DFT results

* a-InGaZnO (In:Ga:Zn = 3:1:2), In atom (bonded to 6 O; 3.07 Å from the defect) at an O vacancy holding two H (charge +2; as one H on metal and a hydroxyl; the missing O was bonded to 1 In and 2 Zn; nearest metals Zn at 1.9 Å, Zn at 2.0 Å, In at 2.1 Å, In at 3.3 Å and Ga at 3.4 Å): r2SCAN meta-GGA (remark: such values missed their lab check, which had only other elements; a learned potential made the glass) C_Q (e²qQ/h) of ¹¹⁵In -282 MHz, asymmetry parameter η of the electric field gradient tensor 0.42
* non-crystalline In-Ga oxide of metal composition In:Ga = 3:1, In atom (bonded to 6 O; 3.83 Å from the defect) at an O vacancy (charge 0; the missing O was bonded to 3 In and 1 Ga; nearest metals In at 1.8 Å, In at 2.0 Å, Ga at 2.1 Å, In at 2.7 Å and Ga at 3.7 Å): HSE06 on r²SCAN geometries (remark: such values missed their lab check, which had only other elements; a learned potential made the glass; it may ionize in a larger cell) C_Q (e²qQ/h) of ¹¹⁵In -175 MHz
* a-InGaZnO (In:Ga:Zn = 10:1:1), In atom (bonded to 6 O; 3.89 Å from the defect) at interstitial H (charge -1; as a hydroxyl; nearest metals Ga at 2.7 Å, Zn at 2.7 Å, In at 2.8 Å, In at 3.0 Å and In at 3.2 Å): LAK on r²SCAN geometries (remark: such values missed their lab check, which had only other elements; a learned potential made the glass; it may ionize in a larger cell; metals trap two of the electrons, and in HSE06 such forms are almost never as stable as charge +1; includes a lasting rearrangement of the glass) C_Q (e²qQ/h) of ¹¹⁵In -246 MHz
* amorphous In-Zn oxide (In:Zn = 1:2), In atom (bonded to 5 O; 3.19 Å from the defect) at interstitial H (charge -1; as a hydroxyl; nearest metals Zn at 2.5 Å, Zn at 2.7 Å, In at 2.8 Å, Zn at 2.8 Å and In at 3.1 Å): HSE06 on r²SCAN geometries (remark: such values missed their lab check, which had only other elements; a learned potential made the glass; it may ionize in a larger cell; metals trap two of the electrons, and in HSE06 such forms are almost never as stable as charge +1; includes a lasting rearrangement of the glass) C_Q (e²qQ/h) of ¹¹⁵In 193 MHz
* non-crystalline In-Zn oxide of metal composition In:Zn = 5:1, In atom (bonded to 6 O; 3.87 Å from the defect) at an O vacancy with one H 4.1 Å away (charge +1; as H on metal; the missing O was bonded to 4 In; the metals nearest to the vacant site are In at 2.2 Å, In at 2.3 Å, In at 2.5 Å, In at 2.7 Å and Zn at 2.9 Å): HSE06 on r²SCAN geometries (remark: such values missed their lab check, which had only other elements; a learned potential made the glass; the sign means little, as η is near 1) C_Q (e²qQ/h) of ¹¹⁵In -231 MHz
* a-InGaZnO (In:Ga:Zn = 1:4:1), In atom (bonded to 5 O; 3.74 Å from the defect) at interstitial H (charge -1; as H on metal; nearest metals Ga at 1.6 Å, Zn at 2.4 Å, Ga at 2.8 Å, Zn at 2.9 Å and Ga at 3.0 Å): LAK on r²SCAN geometries (remark: such values missed their lab check, which had only other elements; a learned potential made the glass; usually not the lowest form at this charge) C_Q (e²qQ/h) of ¹¹⁵In -266 MHz
* a-InGaZnO (In:Ga:Zn = 2:3:1), In atom (bonded to 6 O; 2.56 Å from the defect) at an O vacancy holding two H (charge +2; as one H on metal and a hydroxyl; the missing O was bonded to 2 In and 1 Ga; nearest metals Ga at 1.8 Å, In at 2.1 Å, In at 2.5 Å, Ga at 2.9 Å and Zn at 3.1 Å): r2SCAN meta-GGA (remark: such values missed their lab check, which had only other elements; a learned potential made the glass) C_Q (e²qQ/h) of ¹¹⁵In -241 MHz, asymmetry parameter η of the electric field gradient tensor 0.25
* a-InGaZnO (In:Ga:Zn = 5:1:3), In atom (bonded to 6 O at 2.13 to 2.49 Å), melt-quench model no. 5, without defects: HSE06 on r²SCAN geometries (remark: such values missed their lab check, which had only other elements; a learned potential made the glass) C_Q (e²qQ/h) of ¹¹⁵In 147 MHz
* non-crystalline In-Zn oxide of metal composition In:Zn = 1:1, In atom (bonded to 5 O; 3.63 Å from the defect) at an O vacancy (charge +2; the missing O was bonded to 4 In; nearest metals In at 2.2 Å, In at 2.3 Å, In at 2.4 Å, In at 2.8 Å and Zn at 3.2 Å): r2SCAN meta-GGA (remark: such values missed their lab check, which had only other elements; a learned potential made the glass) C_Q (e²qQ/h) of ¹¹⁵In 316 MHz, asymmetry parameter η of the electric field gradient tensor 0.65
* non-crystalline In-Ga oxide of metal composition In:Ga = 2:1, In atom (bonded to 5 O; 3.50 Å from the defect) at interstitial H (charge -1; as a hydroxyl; nearest metals Ga at 2.5 Å, In at 2.7 Å, In at 2.8 Å, In at 3.0 Å and In at 3.1 Å): LAK on r²SCAN geometries (remark: such values missed their lab check, which had only other elements; a learned potential made the glass; it may ionize in a larger cell; metals trap two of the electrons, and in HSE06 such forms are almost never as stable as charge +1; includes a lasting rearrangement of the glass) C_Q (e²qQ/h) of ¹¹⁵In -244 MHz
* non-crystalline In-Zn oxide of metal composition In:Zn = 2:1, In atom (bonded to 6 O; 3.72 Å from the defect) at interstitial H (charge -1; as H on metal; nearest metals In at 1.9 Å, In at 2.0 Å, Zn at 2.9 Å, In at 3.1 Å and In at 3.1 Å): r2SCAN meta-GGA (remark: such values missed their lab check, which had only other elements; a learned potential made the glass; usually not the lowest form at this charge; the sign means little, as η is near 1) C_Q (e²qQ/h) of ¹¹⁵In 199 MHz, asymmetry parameter η of the electric field gradient tensor 0.90
* amorphous In-Ga-Zn oxide (In:Ga:Zn = 3:1:1), In atom (bonded to 6 O; to 5 O without the defect; 3.76 Å from the defect) at interstitial H (charge -1; as H on metal; nearest metals In at 1.8 Å, In at 2.2 Å, In at 2.8 Å, Ga at 3.6 Å and In at 3.6 Å): r2SCAN meta-GGA (remark: such values missed their lab check, which had only other elements; a learned potential made the glass; the structure isn't a minimum in HSE06; usually not the lowest form at this charge; includes a lasting rearrangement of the glass) C_Q (e²qQ/h) of ¹¹⁵In -144 MHz, asymmetry parameter η of the electric field gradient tensor 0.34
* amorphous In2O3, In atom (bonded to 5 O and 1 H; to 6 O without the defect; 2.04 Å from the defect) at an O vacancy holding two H (charge 0; as two H on metals; the missing O was bonded to 4 In; nearest metals In at 2.1 Å, In at 2.2 Å, In at 2.4 Å, In at 2.9 Å and In at 3.9 Å): HSE06 on r²SCAN geometries (remark: such values missed their lab check, which had only other elements; a learned potential made the glass) C_Q (e²qQ/h) of ¹¹⁵In -229 MHz
* a-InGaZnO (In:Ga:Zn = 2:1:2), In atom (bonded to 5 O; 3.68 Å from the defect) at an O vacancy holding one H (charge -1; as H on metal; the missing O was bonded to 2 In and 1 Ga; nearest metals Ga at 1.6 Å, In at 1.6 Å, In at 2.8 Å, Ga at 3.2 Å and Zn at 3.5 Å): LAK on r²SCAN geometries (remark: such values missed their lab check, which had only other elements; a learned potential made the glass; it may ionize in a larger cell; metals trap two of the electrons, and in HSE06 such forms are almost never as stable as charge +1) C_Q (e²qQ/h) of ¹¹⁵In -379 MHz
* non-crystalline In-Ga oxide of metal composition In:Ga = 1:1, In atom (bonded to 5 O at 2.04 to 2.25 Å), melt-quench model no. 8, without defects: HSE06 on r²SCAN geometries (remark: such values missed their lab check, which had only other elements; a learned potential made the glass) C_Q (e²qQ/h) of ¹¹⁵In 390 MHz
* a-InGaZnO (In:Ga:Zn = 5:1:6), In atom (bonded to 5 O; 3.56 Å from the defect) at an O vacancy with one H 2.0 Å away (charge -1; as H on metal; the missing O was bonded to 1 In, 1 Ga and 1 Zn; the metals nearest to the vacant site are Zn at 1.6 Å, Ga at 1.7 Å, In at 2.3 Å, Zn at 3.4 Å and In at 3.4 Å): r2SCAN meta-GGA (remark: such values missed their lab check, which had only other elements; a learned potential made the glass; it may ionize in a larger cell; metals trap two of the electrons, and in HSE06 such forms are almost never as stable as charge +1) C_Q (e²qQ/h) of ¹¹⁵In 148 MHz, asymmetry parameter η of the electric field gradient tensor 0.29
* a-InGaZnO (In:Ga:Zn = 4:1:1), In atom (bonded to 5 O; to 6 O without the defect; 2.41 Å from the defect) at an O vacancy (charge 0; the missing O was bonded to 2 In, 1 Ga and 1 Zn; nearest metals Zn at 1.7 Å, Ga at 2.0 Å, In at 2.4 Å, In at 2.6 Å and Ga at 3.2 Å): HSE06 on r²SCAN geometries (remark: such values missed their lab check, which had only other elements; a learned potential made the glass) C_Q (e²qQ/h) of ¹¹⁵In -168 MHz
* amorphous In-Ga-Zn oxide (In:Ga:Zn = 3:2:1), In atom (bonded to 6 O; 3.78 Å from the defect) at an O vacancy with one H 2.3 Å away (charge -1; as H on metal; the missing O was bonded to 2 In and 2 Ga; the metals nearest to the vacant site are In at 1.8 Å, Ga at 2.2 Å, In at 2.4 Å, Ga at 2.4 Å and In at 2.8 Å): LAK on r²SCAN geometries (remark: such values missed their lab check, which had only other elements; a learned potential made the glass; metals trap two of the electrons, and in HSE06 such forms are almost never as stable as charge +1) C_Q (e²qQ/h) of ¹¹⁵In 263 MHz
* amorphous InGaZnO4 (cooled at 3 K/ps), In atom (neighbours O at 2.04, 2.14, 2.28, 2.41 and 2.58 Å; H at 1.78 Å; nearest metal In at 3.14 Å; 1.78 Å from the defect) at an O vacancy with one H 3.6 Å away (charge -1; as H on metal; the missing O was bonded to 2 In and 1 Zn; the metals nearest to the vacant site are Zn at 1.4 Å, Ga at 1.5 Å, In at 2.4 Å, Zn at 2.9 Å and Zn at 3.5 Å): HSE06 on r²SCAN geometries (remark: such values missed their lab check, which had only other elements; a learned potential made the glass; metals trap two of the electrons, and in HSE06 such forms are almost never as stable as charge +1) C_Q (e²qQ/h) of ¹¹⁵In -340 MHz, asymmetry parameter η of the electric field gradient tensor 0.82
* amorphous In-Ga oxide (In:Ga = 1:5), In atom (with a share of the trapped electrons; neighbours O at 2.10, 2.19, 2.23 and 2.28 Å; nearest metal Ga at 2.62 Å; 4.56 Å from the defect) at interstitial H (charge -1; as a hydroxyl; nearest metals Ga at 2.5 Å, Ga at 2.5 Å, Ga at 2.6 Å, Ga at 2.6 Å and Ga at 3.0 Å): HSE06 on r²SCAN geometries (remark: such values missed their lab check, which had only other elements; a learned potential made the glass; metals trap two of the electrons, and in HSE06 such forms are almost never as stable as charge +1) C_Q (e²qQ/h) of ¹¹⁵In 357 MHz, asymmetry parameter η of the electric field gradient tensor 0.34
* amorphous In-Ga oxide (In:Ga = 1:2), In atom (bonded to 5 O; to 6 O without the defect; 3.60 Å from the defect) at interstitial H (charge -1; as H on metal; nearest metals Ga at 1.7 Å, In at 1.9 Å, Ga at 3.1 Å, Ga at 3.2 Å and In at 3.2 Å): HSE06 on r²SCAN geometries (remark: such values missed their lab check, which had only other elements; a learned potential made the glass; usually not the lowest form at this charge; includes a lasting rearrangement of the glass) C_Q (e²qQ/h) of ¹¹⁵In 338 MHz
* amorphous In-Zn oxide (In:Zn = 1:5), In atom (bonded to 5 O; 3.62 Å from the defect) at interstitial H (charge -1; as H on metal; nearest metals Zn at 1.7 Å, Zn at 1.8 Å, Zn at 2.2 Å, Zn at 2.7 Å and Zn at 2.7 Å): LAK on r²SCAN geometries (remark: such values missed their lab check, which had only other elements; a learned potential made the glass; usually not the lowest form at this charge) C_Q (e²qQ/h) of ¹¹⁵In -181 MHz